First-principles data

Al₄CdSSb₄ (R3m, rhombohedral), at a temperature of 300 K by r2SCAN+rVV10 => phonon frequency below which 50% of the heat is carried for a grain size of 100 nm 68 cm-1, phonon frequency below which 90% of the heat is carried for a grain size of 100 nm 110 cm-1
MnO₃Rb₃ (P2₁/c, monoclinic) by r2SCAN+U => vibrational contribution to the free energy at 50 K 40 meV/atom, vibrational contribution to the free energy at 100 K 35 meV/atom, vibrational contribution to the free energy at 200 K 16 meV/atom, vibrational contribution to the free energy at 298 K -14 meV/atom, vibrational contribution to the free energy at 600 K -144 meV/atom, vibrational contribution to the free energy at 1000 K -375 meV/atom
Li₃NdSb₂ (P-3m1, trigonal), electron carriers by r2SCAN + SOC (remark: The undoped crystal's own electrons and holes change the coefficient by 10 μV/K or more up to 10²⁰ per cm³ at 300 K, up to 10²⁰ at 600 K and up to 10²⁰ at 900 K, and the second set's often at heavier doping and lower temperature too. Those values hang on the overlap, and on giving electrons and holes the same relaxation time. r2SCAN can close a real gap. In the DFT code and without spin-orbit coupling, HSE06 gives these bands a gap of 0.07 eV) => absolute Seebeck coefficient S(T = 900 K) at doping level N = 1e+18 cm⁻³ -31 μV K⁻¹, absolute Seebeck coefficient S(T = 900 K) at doping level N = 1e+19 cm⁻³ -38 μV K⁻¹, absolute Seebeck coefficient S(T = 900 K) at doping level N = 1e+20 cm⁻³ -87 μV K⁻¹, absolute Seebeck coefficient S(T = 900 K) at doping level N = 1e+21 cm⁻³ -101 μV K⁻¹
BiFMgO₂ (P4mm, tetragonal), at a temperature of 300 K by r2SCAN+rVV10 => median v_g (heat carriers, highest-κ direction) 2.2 km/s, τ_median of heat carriers along the axis of largest κ 24 ps